transition-state theory on ωB97M-V//r2SCAN+rVV10 run on amorphous HfO2 film surface with an areal OH density of 6.7/nm², tetrakis(ethylmethylamido)hafnium adsorbed on a full inhibitor layer of bis(dimethylamino)dimethylsilane (bound by SiMe2(NMe2)2 + H* → SiC4H12N* + C2H7N; 1.7 per nm²), cell footprint 1.19 nm² (remark: not checked against measurements; one patch of a glass that a learned potential made; with estimated vibrations) finished: Arrhenius activation energy of molecular desorption (250 °C) = 1.06 eV, log10 of the rate constant of molecular desorption in s⁻¹ (150 °C) = 7.8, log10 of the rate constant of molecular desorption in s⁻¹ (250 °C) = 10.2, log10 of the rate constant of molecular desorption in s⁻¹ (350 °C) = 11.8
transition-state theory on HSE06-D3(BJ)//r2SCAN+rVV10 run on amorphous Al2O3 film surface with an areal OH density of 7.2/nm², trimethylgallium adsorbed on a full inhibitor layer of aniline (bound by aniline + OH* → C6H6N* + H2O; 4.5 per nm²), less one molecule per cell,, cell footprint 1.11 nm² (remark: not checked against measurements; one patch of a glass that a learned potential made; the slab has a lower form; with estimated vibrations) finished: Arrhenius activation energy of molecular desorption (250 °C) = 0.79 eV, log10 of the rate constant of molecular desorption in s⁻¹ (150 °C) = 6.6, log10 of the rate constant of molecular desorption in s⁻¹ (250 °C) = 8.5, log10 of the rate constant of molecular desorption in s⁻¹ (350 °C) = 9.7
transition-state theory on HSE06-D3(BJ)//r2SCAN+rVV10 run on amorphous SiO2 film surface with an areal OH density of 4.1/nm², hexamethyldisilazane adsorbed, cell footprint 1.45 nm² (remark: not checked against measurements; one patch of a glass that a learned potential made; the reference surface relaxed to a lower form; the slab has a lower form) finished: Arrhenius activation energy of molecular desorption (250 °C) = 1.19 eV, log10 of the rate constant of molecular desorption in s⁻¹ (150 °C) = 4.7, log10 of the rate constant of molecular desorption in s⁻¹ (250 °C) = 7.4, log10 of the rate constant of molecular desorption in s⁻¹ (350 °C) = 9.2, log10 of the rate constant of molecular desorption in s⁻¹ (450 °C) = 10.5
transition-state theory on optB88-vdW//r2SCAN+rVV10 run on clean p(2×2)-reconstructed Si0.5Ge0.5(100) surface with asymmetric dimers, methylsilane adsorbed, cell footprint 1.22 nm² (remark: not checked against measurements; one random arrangement of the alloy) finished: Arrhenius activation energy of molecular desorption (250 °C) = 0.47 eV, log10 of the rate constant of molecular desorption in s⁻¹ (150 °C) = 10.0, log10 of the rate constant of molecular desorption in s⁻¹ (250 °C) = 11.1, log10 of the rate constant of molecular desorption in s⁻¹ (350 °C) = 11.8, log10 of the rate constant of molecular desorption in s⁻¹ (450 °C) = 12.3
transition-state theory on rev-vdW-DF2//r2SCAN+rVV10 run on bare TiN(100), Mo(C6H6)2 adsorbed, 1.16 nm² cell (remark: not checked against measurements; a structure isn't fully relaxed) finished: Arrhenius activation energy of molecular desorption (250 °C) = 0.62 eV, log10 of the rate constant of molecular desorption in s⁻¹ (150 °C) = 8.7, log10 of the rate constant of molecular desorption in s⁻¹ (250 °C) = 10.1, log10 of the rate constant of molecular desorption in s⁻¹ (350 °C) = 11.0, log10 of the rate constant of molecular desorption in s⁻¹ (450 °C) = 11.7
transition-state theory on r2SCAN+rVV10 run on bare (0001) face of ruthenium, triethylaluminium adsorbed on a full inhibitor layer of (dimethylamino)trimethylsilane (bound by SiMe3(NMe2) → SiC5H14N* + ½ H2; 1.9 per nm²), less one molecule per cell,, cell footprint 1.57 nm² (remark: not checked against measurements; with estimated vibrations) finished: Arrhenius activation energy of molecular desorption (250 °C) = 2.56 eV, log10 of the prefactor of molecular desorption in s⁻¹ (250 °C) = 19.9, log10 of the rate constant of molecular desorption in s⁻¹ (150 °C) = -10.6, log10 of the rate constant of molecular desorption in s⁻¹ (250 °C) = -4.8, log10 of the rate constant of molecular desorption in s⁻¹ (350 °C) = -0.8
transition-state theory on HSE06-D3(BJ)//r2SCAN+rVV10 run on a-Si3N4 surface bearing 4.3 NH2 groups and 4.3 NH groups per nm², dicarbonyl(cyclopentadienyl)(ethyl)ruthenium adsorbed, cell footprint 1.16 nm² (remark: not checked against measurements; one patch of a glass that a learned potential made; the slab has a lower form) finished: Arrhenius activation energy of molecular desorption (250 °C) = 0.80 eV, log10 of the rate constant of molecular desorption in s⁻¹ (150 °C) = 8.2, log10 of the rate constant of molecular desorption in s⁻¹ (250 °C) = 10.0, log10 of the rate constant of molecular desorption in s⁻¹ (350 °C) = 11.2, log10 of the rate constant of molecular desorption in s⁻¹ (450 °C) = 12.1
transition-state theory on r2SCAN+rVV10 run on bare (110) face of tungsten, tricarbonyl(cycloheptatriene)molybdenum adsorbed on a full inhibitor layer of acetylacetone (enol) (bound by Hacac → C5H7O2* + ½ H2; 2.7 per nm²), cell footprint 1.48 nm² (remark: not checked against measurements; with estimated vibrations) finished: Arrhenius activation energy of molecular desorption (250 °C) = 0.55 eV, log10 of the prefactor of molecular desorption in s⁻¹ (250 °C) = 17.9, log10 of the rate constant of molecular desorption in s⁻¹ (150 °C) = 11.4, log10 of the rate constant of molecular desorption in s⁻¹ (250 °C) = 12.7
transition-state theory on HSE06-D3(BJ)//r2SCAN+rVV10 run on NH2/NH3-terminated AlN(0001), with NH2 on 3/4 and NH3 on 1/4 of the topmost Al atoms, MoOCl4 adsorbed, cell footprint 1.00 nm² (remark: not checked against measurements; an electron probably moves on adsorption; its electronic state is in doubt; the adsorbed molecule is an ion; the polar slab has an unscreened field) finished: Arrhenius activation energy of molecular desorption (250 °C) = 0.63 eV, log10 of the rate constant of molecular desorption in s⁻¹ (150 °C) = 9.1, log10 of the rate constant of molecular desorption in s⁻¹ (250 °C) = 10.6, log10 of the rate constant of molecular desorption in s⁻¹ (350 °C) = 11.5, log10 of the rate constant of molecular desorption in s⁻¹ (450 °C) = 12.2
transition-state theory on rev-vdW-DF2//r2SCAN+rVV10 run on amorphous TiO2 film surface with an areal OH density of 4.1/nm², bis(ethylcyclopentadienyl)ruthenium adsorbed on a full inhibitor layer of pyridine (bound by pyridine + H* → C5H6N*; 1.4 per nm²), less one molecule per cell,, cell footprint 1.46 nm² (remark: not checked against measurements; one patch of a glass that a learned potential made; with estimated vibrations) finished: Arrhenius activation energy of molecular desorption (250 °C) = 0.70 eV, log10 of the rate constant of molecular desorption in s⁻¹ (150 °C) = 9.9, log10 of the rate constant of molecular desorption in s⁻¹ (250 °C) = 11.5, log10 of the rate constant of molecular desorption in s⁻¹ (350 °C) = 12.6
transition-state theory on r2SCAN+rVV10 run on bare (111) face of copper, HfI4 adsorbed on a full inhibitor layer of 3-hexyne (bound by hexyne → C6H9* + ½ H2; 2.7 per nm²), cell footprint 1.48 nm² (remark: not checked against measurements; the inhibitors move aside, over an unknown barrier; with estimated vibrations) finished: Arrhenius activation energy of molecular desorption (250 °C) = 1.30 eV, log10 of the prefactor of molecular desorption in s⁻¹ (250 °C) = 18.2, log10 of the rate constant of molecular desorption in s⁻¹ (150 °C) = 2.6, log10 of the rate constant of molecular desorption in s⁻¹ (250 °C) = 5.6, log10 of the rate constant of molecular desorption in s⁻¹ (350 °C) = 7.6
transition-state theory on optB88-vdW//r2SCAN+rVV10 run on bare (110) face of molybdenum, MoO2Cl2 adsorbed on a full inhibitor layer of acetic acid (bound by AcOH → C2H3O* + O* + ½ H2; 3.9 per nm²), cell footprint 1.54 nm² (remark: not checked against measurements; with estimated vibrations) finished: Arrhenius activation energy of molecular desorption (400 °C) = 1.78 eV, log10 of the rate constant of molecular desorption in s⁻¹ (250 °C) = 1.0, log10 of the rate constant of molecular desorption in s⁻¹ (400 °C) = 4.9, log10 of the rate constant of molecular desorption in s⁻¹ (550 °C) = 7.3
transition-state theory on HSE06-D3(BJ)//r2SCAN+rVV10 run on hydroxylated m-ZrO2(-111) surface (4.5 bridging OH/nm²), dichlorobis(cyclopentadienyl)hafnium adsorbed, cell footprint 1.33 nm² (remark: not checked against measurements; includes a rearrangement of the surface) finished: Arrhenius activation energy of molecular desorption (250 °C) = 1.89 eV, log10 of the rate constant of molecular desorption in s⁻¹ (150 °C) = -4.3, log10 of the rate constant of molecular desorption in s⁻¹ (250 °C) = 0.0, log10 of the rate constant of molecular desorption in s⁻¹ (350 °C) = 2.9, log10 of the rate constant of molecular desorption in s⁻¹ (450 °C) = 5.0
transition-state theory on optB88-vdW//r2SCAN+rVV10 run on amorphous Ta2O5 film surface with an areal OH density of 4.7/nm², HfCl4 adsorbed on a full inhibitor layer of acetic acid (bound by AcOH + OH* → C2H3O2* + H2O; 3.9 per nm²), cell footprint 1.27 nm² (remark: not checked against measurements; one patch of a glass that a learned potential made; the slab has a lower form; with estimated vibrations) finished: Arrhenius activation energy of molecular desorption (250 °C) = 1.82 eV, log10 of the rate constant of molecular desorption in s⁻¹ (150 °C) = -4.6, log10 of the rate constant of molecular desorption in s⁻¹ (250 °C) = -0.5, log10 of the rate constant of molecular desorption in s⁻¹ (350 °C) = 2.3
transition-state theory on r2SCAN+rVV10 run on bare C54-phase TiSi2(001), (1,3-cyclohexadiene)(p-cymene)ruthenium adsorbed, cell footprint 1.57 nm² (remark: not checked against measurements; the adsorbed molecule has a nearly broken bond; the slab has a lower form) finished: Arrhenius activation energy of molecular desorption (250 °C) = 3.03 eV, log10 of the prefactor of molecular desorption in s⁻¹ (250 °C) = 19.7, log10 of the rate constant of molecular desorption in s⁻¹ (150 °C) = -16.4, log10 of the rate constant of molecular desorption in s⁻¹ (250 °C) = -9.5, log10 of the rate constant of molecular desorption in s⁻¹ (350 °C) = -4.8, log10 of the rate constant of molecular desorption in s⁻¹ (450 °C) = -1.5